[DFT-PBE] ordered Si₀.₂₅Ge₀.₇₅ (R3m): formation enthalpy = 0.02 eV/atom
[DFT (LDA)] Ta₂Si(101) surface (I4/mcm), slab thickness = 9.7 Å: density of states within about 0.2 eV of the Fermi energy = 0.821 states/eV per atom
[DFT-PBEsol] Hf₂ZrCN₂(110) surface (I4mm), slab thickness = 9.1 Å: work function = 2.61 eV
[revTPSS] ordered Li₂S₀.₅Se₀.₅(112̄0) surface (R3̄m), slab thickness = 6.2 Å: EA = 2.04 eV
[DFT (LDA)] TiTaC2 (R-3m) (remark: doubtful: it includes the strain energy of another functional's geometry): formation enthalpy = -0.92 eV/atom
[DFT (LDA)] ordered W₀.₅Mo₀.₅Te₂ (Pmn2₁): density of states within about 0.4 eV of the Fermi energy = 0.339 states/eV per atom
[WC] WMo₂ (P3̄m1), +1.2% biaxial epitaxial strain on (0001), i.e. {111} referred to the cubic parent cell: density of states within about 0.4 eV of the Fermi energy = 0.615 states/eV per atom
[PW91] TaNbC2 (P-6m2), (11-20) surface, 9.1 Å film: density of states within about 0.2 eV of the Fermi energy = 0.558 states/eV per atom
[DFT-PBEsol] InGaAlP₃(112̄0) surface (P3m1), slab thickness = 7.9 Å: EA = 4.20 eV
[DFT-PBE] ordered W₀.₅Mo₀.₅N (P3m1), oxygen substituting for nitrogen (O_N) (site 4 of 4), substitution level 1/16: a-axis length = 5.740 Å, lattice constant c = 5.753 Å, average of the 6 shortest interatomic distances from the doping site = 2.289 Å, relative change in volume per atom = 0.408 %
[AM05] NaLiN2O6 (R-3) (remark: doubtful: it includes the strain energy of another functional's geometry): formation enthalpy = -1.00 eV/atom
[PW91] Al2Cu, (101) film, about 10 Å thick, with Pt for the outermost Cu: work function = 4.64 eV